Simulation summary

Within rev-vdW-DF2, the reaction IrF* → Ir* + F* on Si-terminated IrSi(011) (axes b < a < c) precovered with 5.1 F per nm² (1.57 nm² of surface per periodic cell) (remark: the surface itself rearranges) is found to have an Ir-F separation at the saddle point for the dissociating bond of 2.04 Å, a magnitude of the TS imaginary frequency with the slab atoms held fixed of 98 cm-1, a net adsorbate charge at the transition state from Bader analysis of -1.06 e and an E_ZPE(TS) − E_ZPE(IS) of -0.01 eV.